First-principles data

Q: What does r²SCAN+U+rVV10 give for Bi4Cu2LaO12Sr3 [No. 1]?
A: The spin polarization at E_F is 0.0 %.